Simulation summary

r2SCAN with HSE06 band edges predicts that Cl on O's site in CaGeO3 (space group P-1) (site 2i at 0.09 0.1 0.1) has an emission bandwidth at 300 K for hole capture by a center of charge -1 of 0.71 eV.